With TASK, we obtain for Li₂SrSiS₄ (I4̄2m, no. 121) an orientationally averaged effective hole mass (harmonic average) of 0.838 mₑ.

With r2SCAN+D3(BJ), we obtain for Li₂ZnSnS₄ (I4̄2m, no. 121) an orientationally averaged effective hole mass (harmonic average) of 0.626 mₑ.

Calculations on CaFe₂Al₃ (P4/mmm, no. 123) (+1.12% [110]/[001] shear strain) with r2SCAN+SOC yield a computed VBM–CBM gap of 0.00 eV.

With PET-MAD-S 1.6 (machine-learned potential), we obtain for Ta₂ZrTiN₄ (Cmmm, no. 65) a lowest Γ-point phonon frequency excluding acoustic modes (imaginary reported as negative) of -182.0 cm-1.

Calculations on FeSi-type ruthenium monosilicide (P2₁3, no. 198) with PBEsol yield a lowest Γ-point phonon frequency excluding acoustic modes (imaginary reported as negative) of 163.9 cm-1.

With LDA, we obtain for Ag₂HgGeS₄ (I4̄2m, no. 121) a heat of formation of -0.32 eV atom⁻¹.

Calculations on TiMo₂N (P4/nmm, no. 129) with r²SCAN yield a computed VBM–CBM gap of 0.00 eV.

With PBEsol, we obtain for Nb2TiNi (P4mm) a lowest Γ-point phonon frequency excluding acoustic modes (imaginary reported as negative) of 104.5 cm-1.

With PBEsol, we obtain for Sr₂Ga₃Ge (Pmm2, no. 25) a B0 of 50 GPa.

Calculations on Zn₄S₂SeTe (Amm2, no. 38) with PBEsol yield a lowest Γ-point phonon frequency excluding acoustic modes (imaginary reported as negative) of 46.74 cm-1.

With r²SCAN, we obtain for ordered Ga₀.₁₂₅Al₀.₈₇₅Sb (P3m1, no. 156) a volume per atom of 29.4 Å³ per atom.

With optPBE-vdW, we obtain for CsAuH3 (I4/mmm) a volume per atom of 19.3 Å³ per atom.

With PET-MAD-S 1.6 (machine-learned potential), we obtain for YPb2 (Cmcm) (-1.5% biaxial strain in the (100) plane) an energy difference ΔE with respect to the unstrained lattice of 3.022 meV/atom and an average in-plane stress (σxx + σyy)/2 (tensile > 0) of -1.148 GPa.

Calculations on GaBr2I (P63/mmc) with r²SCAN yield a unit-cell edge length a of 4.682 Å, a c lattice constant of 17.24 Å, a ρ of 3.618 g/cm3, an average nearest-neighbor distance of 2.828 Å, a shortest bond length from Ga to its first coordination sphere of 3.132 Å and a d_max from Ga to its first coordination shell of 3.132 Å.

Calculations on LaPdZnSi₂ (I4̄m2, no. 119) with WC yield a density of states within about 0.2 eV of the Fermi energy of 0.247 states/eV per atom.

With PBEsol, we obtain for Mg2CdZnSe4 (P-4m2) (+1% biaxial strain in the (110) plane) (remark: without LO-TO splitting) a top zone-centre optical mode of 326 cm-1.

With PBEsol, we obtain for divanadium trisulfide (R3̄c, no. 167) (remark: without LO-TO splitting) a top zone-centre optical mode of 442 cm-1.

With PBEsol, we obtain for MgY₂Ni₂ (Immm, no. 71) (at 1.5 GPa) a volume per atom of 18.9 Å³ per atom.

Calculations on BaSrPd2Ag (C2) with GAM yield a computed VBM–CBM gap of 0.00 eV.

With HSE06+D3(BJ), we obtain for HfCl₃Br (Pmn2₁, no. 31) a computed minimum direct energy gap of 5.646 eV.

Calculations on SrKTlO₂ (C2/m, no. 12) with MACE-MPA-0+D3(BJ) (machine-learned potential) yield a G_Hill of 20.25 GPa, a Young's modulus (Voigt–Reuss–Hill average) of 51.24 GPa, a frequency of the highest optical mode at Γ in the computed cell of 406.8 cm-1, a ΔE_mix vs. R3̄m SrTl₂O₂ and R3̄m SrK₂O₂ of -142.7 meV/atom, a Poisson's ratio from the Hill-averaged bulk and shear moduli of 0.265 and a polycrystalline P-wave velocity of 3.317 km/s.

With PBEsol, we obtain for ordered La₅Mg₀.₅Cd₀.₅ (I4/mmm, no. 139) a lowest Γ-point phonon frequency excluding acoustic modes (imaginary reported as negative) of 40.34 cm-1.

Calculations on LaYOs₄ (F4̄3m, no. 216) with r²SCAN yield a density of states within about 0.2 eV of the Fermi energy of 1.079 states/eV per atom, a directionally averaged bare plasma frequency of 4.257 eV and a bulk resistivity × MFP, directional mean of 10.37 10⁻¹⁶ Ω m².

Calculations on CuPdAg4 (Pmmm) with PBEsol (remark: doubtful) yield a density of states within about 0.2 eV of the Fermi energy of 0.264 states/eV per atom.